## extra O atom at an interstitial site near the amorphous HfO2/amorphous InGa3Zn2O8 interface, 5.9 Å into the amorphous InGa3Zn2O8 from interface 1, bonded to 1 Ga + 1 O + 1 Zn at charge 0, bonded to 3 Ga at charge -2
HSE06 results
remark: one site in one model; shallow levels aren't counted; includes a wider rearrangement of the stack; its depth differs with its charge
lowest-formation-energy charge state with the Fermi level at the valence band edge of amorphous InGa3Zn2O8: 0.00 e
stable charge state at the CBM of amorphous InGa3Zn2O8: -2 e